DFT results

At the GGA-PBEsol level, a single Ta adatom on Pt(111) under 1.5% of biaxial tension shows a d_min(adatom–Pt) at the saddle point of the lowest-energy hopping path of 2.33 Å, a zTS − z_top(clean) for the lowest-barrier hop of 1.59 Å, a Bader charge at the saddle point for the most favorable hop of 1.36 e and an adatom local spin magnetic moment, magnitude, by Hirshfeld analysis at the saddle of the minimum-barrier hop of 0.00 μB.